DFT-r2SCAN gives SnCdCu2Se2S2 in C2, No. 5 a bandgap pressure coefficient α_P of 37.4 meV/GPa, a computed V(dE_g/dV) of -2.46 eV, a computed volume deformation potential of the minimum direct band gap of -2.46 eV and a K of 65.7 GPa.
r2SCAN+rVV10 gives BaSbAs2 in C2/m, No. 12 a stiffness coefficient c11 of 69.8 GPa, a stiffness coefficient c12 of 23.3 GPa, a stiffness coefficient c13 of 27.4 GPa, a stiffness coefficient c22 of 75.9 GPa, a stiffness coefficient c23 of 16.2 GPa and a stiffness coefficient c33 of 70.4 GPa.
r2SCAN+U predicts that Sr2LuCrO6 (strontium lutetium chromium oxide) in C2/m, No. 12 has an effective mass of electrons normal to the (100) plane of 0.96 m_e, an effective mass of electrons along the crystallographic c axis of 2.1 m_e and an electron effective mass m_e* along the b direction of 2.2 m_e.
DFT-r2SCAN gives La2O4 in Amm2, No. 38 a hole effective mass along the a axis of 0.95 m_e, a hole effective mass along c of 1.8 m_e and a hole effective mass along [010] of 2.3 m_e.
r2SCAN+U+rVV10 predicts that MoSe6ICl6 in P-1 has a principal EFG component V_zz at the Mo site of 13.2 ×10²¹ V/m², an EFG asymmetry parameter η at the Mo site of 0.40, an abs(C_Q) for Mo of 7.03 MHz, a highest-frequency Mo NQR line of 2.05 MHz, a principal EFG component V_zz at the I site of 140 ×10²¹ V/m² and an EFG asymmetry parameter η at the I site of 0.01.
DFT-HSE06 predicts that PbFeSe2O8 in C2/m, No. 12 has a computed band gap of 2.87 eV.
r2SCAN+rVV10 predicts that SbOF3 in P42/mnm, No. 136 has a hole effective mass along c of 4.3 m_e.
r2SCAN shifted to the HSE06 gap predicts that ReSi2O15P3 in P-1, No. 2 has a long-wavelength limit of the optical refractive index n_∞ of 1.70, an ion-clamped dielectric constant of 2.87, a refractive index n (λ = 589 nm) of 1.73, a birefringence Δn at long wavelengths of 0.050, a birefringence value (Δn) at λ = 589 nm of 0.052 and an Abbe value of 27.
DFT-r2SCAN predicts that the Fe-Ni-Pt compound Fe3Ni12Pt in P4/mmm, No. 123 has a computed band-gap energy (incl. SOC) of 0.00 eV.
DFT-r2SCAN gives CsZnAlF6 (cesium zinc aluminum fluoride) in Imma, No. 74 a F 2p orbital occupancy per atom of 5.7 and a VBM-referenced center of mass of the occupied F 2p partial DOS of -3.03 eV.
DFT-r2SCAN predicts that Ag2ZrF8 (silver zirconium fluoride) in P-3m1, No. 164 has an effective mass of electrons of 1.10 m_e.
r2SCAN+rVV10 shifted to the HSE06 gap gives C5H8ClN3 in C2/m a long-wavelength limit of the optical refractive index n_∞ of 1.80, an ion-clamped dielectric constant of 3.25, a refractive index n (λ = 589 nm) of 1.86, a birefringence Δn at long wavelengths of 0.415, a birefringence value (Δn) at λ = 589 nm of 0.497 and an Abbe value of 17.
DFT-r2SCAN gives the La-Zn compound LaZn5 in P6/mmm, No. 191 a ratio of absorption cross-section to particle volume for a small sphere suspended in water at wavelengths of 400 to 700 nm of 13 μm²/μm³ and a ratio of absorption cross-section to particle volume for a small sphere suspended in water at wavelengths of 700 to 1350 nm of 4.1 μm²/μm³.
r2SCAN+rVV10 gives ReAg3Br2Cl6 in C2/m, No. 12 an average volume per atom of 24.1 Å^3/atom.
DFT-r2SCAN predicts that the Fe-Ir-Cu-Ga compound FeIr4CuGa2 in P4/mmm, No. 123 has an interband imaginary permittivity ε″ at 0.5 eV of 17, an interband imaginary permittivity ε″ at 0.75 eV of 14, an interband imaginary permittivity ε″ at 1 eV of 23, an interband imaginary permittivity ε″ at 1.25 eV of 24, an interband imaginary permittivity ε″ at 1.5 eV of 24 and an interband imaginary permittivity ε″ at 2 eV of 21.
DFT-r2SCAN predicts that ZnAlCrS4 (zinc aluminum chromium sulfide) in Imma, No. 74 has an effective mass of electrons of 0.78 m_e.